Calculations on Rb$_2$Zn$_2$Mo$_3$O$_{12}$ (P2$_1$/c) with r2SCAN+U yield a formation energy from the elements of -2.02 eV/atom.